## amorphous SiO₂ with 4.1×10¹⁴ OH/cm², (1-ethyl-1,4-cyclohexadiene)(ethylbenzene)ruthenium adsorbed on a full inhibitor layer of (dimethylamino)trimethylsilane (bound by SiMe3(NMe2) + H* → SiC3H9* + C2H7N; 2.8 per nm²), A = 1.45 nm², P = 10 Pa
transition-state theory on HSE06-D3(BJ)//r²SCAN+rVV10 results
remark: not checked against measurements; crowded by its periodic images; one patch of a glass that a learned potential made; the slab has a lower form; with estimated vibrations
lg θ_eq for molecular adsorption at 250 °C, with no reactions considered: -9.2

## amorphous Si₃N₄ film surface with NH₂ and NH site densities of 4.3 and 4.3 nm⁻², respectively, GeH4 adsorbed, A = 1.16 nm², P = 10 Pa
transition-state theory on HSE06-D3(BJ)//r²SCAN+rVV10 results
remark: not checked against measurements; one patch of a glass that a learned potential made; the slab has a lower form
lg θ_eq for molecular adsorption at 250 °C, with no reactions considered: -6.8

## clean (110) facet of W, Mo(CO)6 adsorbed on a full inhibitor layer of isopropanol (bound by iPrOH → C3H7O* + ½ H2; 4.0 per nm²), less one molecule per cell,, A = 1.48 nm², P = 10 Pa
transition-state theory on optB88-vdW//r²SCAN+rVV10 results
remark: not checked against measurements; it binds more strongly between the inhibitors; with estimated vibrations
lg θ_eq for molecular adsorption at 250 °C, with no reactions considered: -10.2

## amorphous Al₂O₃ with 7.2×10¹⁴ OH/cm², tricarbonyl(trimethylenemethane)ruthenium adsorbed on a full inhibitor layer of acetic acid (bound by AcOH + OH* → C2H3O2* + H2O; 5.4 per nm²), less one molecule per cell,, A = 1.11 nm², P = 10 Pa
transition-state theory on optB88-vdW//r²SCAN+rVV10 results
remark: not checked against measurements; one patch of a glass that a learned potential made; the reference layer relaxed to a lower form; the slab has a lower form; with estimated vibrations
lg θ_eq for molecular adsorption at 250 °C, with no reactions considered: -7.0

## clean (0001) facet of Ru, HfCl4 adsorbed on a full inhibitor layer of 1,3-dimethylimidazol-2-ylidene (bound by IMe → C5H7N2* + ½ H2; 3.8 per nm²), A = 1.57 nm², P = 10 Pa
transition-state theory on optB88-vdW//r²SCAN+rVV10 results
remark: not checked against measurements; with estimated vibrations
lg θ_eq for molecular adsorption at 250 °C, with no reactions considered: -7.4